Simulation summary

monoclinic Nb2Mo2O11 (C2/m, #12)
functional: r²SCAN+rVV10
mass density: 4.70 g/cm³
decomposition energy ΔE_d (compound minus competing phases): 32 meV per atom
cohesive energy: 6.24 eV per atom

orthorhombic YScNi (Pnma, #62)
functional: r2SCAN meta-GGA
mass density: 5.06 g/cm³
decomposition energy ΔE_d (compound minus competing phases): 14 meV per atom
cohesive energy: 4.56 eV per atom
density of states at the Fermi level: 0.99 per eV per atom

LiGaGeO4 (P4122)
functional: r²SCAN+rVV10
mass density: 5.36 g/cm³
decomposition energy ΔE_d (compound minus competing phases): 5 meV per atom
cohesive energy: 4.99 eV per atom

hexagonal Ca5Bi3 (P6_3/mcm, #193)
functional: r2SCAN meta-GGA
mass density: 5.27 g/cm³
cohesive energy: 3.19 eV per atom
density of states at the Fermi level: 0.102 per eV per atom

orthorhombic barium monosilicide (Cmcm, #63), non-spin-polarized
functional: r²SCAN+rVV10
mass density: 4.42 g/cm³
cohesive energy: 4.08 eV per atom
density of states at the Fermi level: 0.246 per eV per atom
expt.: BaSi (Cmcm): density = 4.433 g/cm³ (X-ray)

Heusler ScPd2Pb
functional: r²SCAN+rVV10
mass density: 10.71 g/cm³
decomposition energy ΔE_d (compound minus competing phases): -3 meV per atom
cohesive energy: 4.76 eV per atom
density of states at the Fermi level: 0.44 per eV per atom

tetragonal barium monouranate (I4_1/a, #88)
functional: r²SCAN+rVV10
mass density: 7.94 g/cm³
cohesive energy: 6.51 eV per atom
expt.: BaUO4 (orthorhombic, Pbcm): density = 7.56 g/cm³ (298 K)

CsAu4InS4 (P42/nmc)
functional: r²SCAN+rVV10
mass density: 6.69 g/cm³
decomposition energy ΔE_d (compound minus competing phases): 64 meV per atom
cohesive energy: 3.55 eV per atom

NpGa2Ge (P4/mmm)
functional: r2SCAN meta-GGA
mass density: 9.62 g/cm³
decomposition energy ΔE_d (compound minus competing phases): 24 meV per atom
cohesive energy: 3.91 eV per atom
density of states at the Fermi level: 0.51 per eV per atom

monoclinic AlGeTaN4 (P2_1/m, #11), non-spin-polarized
functional: r²SCAN+rVV10
mass density: 6.99 g/cm³
cohesive energy: 6.00 eV per atom

tetragonal GeSiO4 (I4_1md, #109)
functional: r2SCAN meta-GGA
mass density: 5.34 g/cm³
decomposition energy ΔE_d (compound minus competing phases): 97 meV per atom
cohesive energy: 5.64 eV per atom

orthorhombic Cs2ZnO2 (Ibam, #72)
functional: r2SCAN meta-GGA
mass density: 5.32 g/cm³
cohesive energy: 3.10 eV per atom